Simulation summary

## bare Pnma-NiSi(010) (shortest cell edge along b), surface Ni atom (bonded to 5 Si, and to Cl of the adsorbate; level with the adsorbate-free surface's top heavy atom) beside reacted MoCl5 (split into Cl4Mo (on Ni and Si) and Cl (on Si)), coverage 0.89 × 10¹⁴ cm⁻²
PBEsol ΔSCF on r2SCAN+rVV10 geometries results
remark: its lab check passed, but had no case like this; the thin slab distorts; the surface is metastable, as it has a lower form; other products may be lower
binding energy offset of the nickel 2p3/2 photoemission peak from the substrate's own peak: -1.13 eV